{"formula": "thermal ALD of MoSi2 on Si-terminated hexagonal MoSi2(10-11) from MoI4, then SiH4, then H2", "case": "doses: 10 Pa for 2 s then 100 Pa for 10 s then 100 Pa for 10 s, with 5 s purges", "xc": "a mean-field microkinetic model on r²SCAN+rVV10//rev-vdW-DF2 (worse than guessing on published processes)", "remark": "this model missed its lab check; growth from the precursor alone may be false; saturation is unsure, as dense layers rebuild the surface; no growth of MoSi2; that may be false, as this functional puts deposition too far uphill", "net growth per cycle (GPC) of Mo at 100 °C [atoms/nm²]": 0.00, "net growth per cycle (GPC) of Si at 100 °C [atoms/nm²]": 0.00}